Computed values

revTPSS predicts that a 2D sheet of SnPbO2 (Pmma) (2L) has an electron affinity of 2.9 eV.
LDA gives a sheet of rhombohedral Bi2Se3 (R-3m) (2 layers) an electron affinity of 5.2 eV.
PBEsol gives a 2D sheet of 10H-plumbous iodide (P3m1) (1 ML) an electron affinity of 3.9 eV.
r2SCAN predicts that the (11-20) surface plane of SnSi2Ge3 (P3m1) (H-capped slab of thickness 8.2 Å) has an electron affinity of 3.3 eV.
As measured, the (10-10) surface of ZnO (P63mc) has an electron affinity of 4.6 eV (single crystal, (10-10) face, sputtered and annealed, extrapolated to time zero after annealing, ARUPS). HSE06@PBE predicts that the (10-10) surface of wurtzite ZnO (P63mc) (5.6 Å film) has an electron affinity of 4.4 eV.
PBEsol predicts that the (010) surface plane of SnHfO4 (Cmmm) (6.8 Å thin film) has an electron affinity of 4.9 eV.
Measurements on AlN (P63mc) find an electron affinity of 1.9 eV. PBE+D3 predicts that the (110) surface plane of zinc-blende aluminium nitride (6.2 Å thin film) has an electron affinity of 3.1 eV.
PBEsol predicts that the (110) surface plane of ordered In0.5Al0.5N (I-42d) (8.4 Å thin film) has an electron affinity of 4.5 eV.
PBE predicts that the (010) surface of Zn2SiO4 (Pbam) (14.1 Å film) has an electron affinity of 3.7 eV.
HSE06@PBE predicts that a 2D sheet of ordered Sn0.5Ge0.5Se (P21/m) (2L) has an electron affinity of 3.8 eV.
PBEsol gives a 2D sheet of B2CSe (remark: doubtful) an electron affinity of 3.9 eV.
r2SCAN+D3(BJ) predicts that a sheet of Sn2S3Se (Cm) (1 layer) (remark: doubtful) has an electron affinity of 5.3 eV.
HSE06 gives a 2D sheet of diarsenic triselenide (As2Se3) (C2/m) (1 ML) an electron affinity of 4.2 eV.
PBE gives the (001) surface plane of sanmartinite (zinc tungsten oxide) (9.8 Å thin film) an electron affinity of 4.8 eV.
r2SCAN gives the (11-20) surface of In4GaP5 (R3m) (4.2 Å film) an electron affinity of 3.6 eV.
LAK gives the (101) surface of Na4SSe (P4/mmm) (3.8 Å film) an electron affinity of 1.6 eV.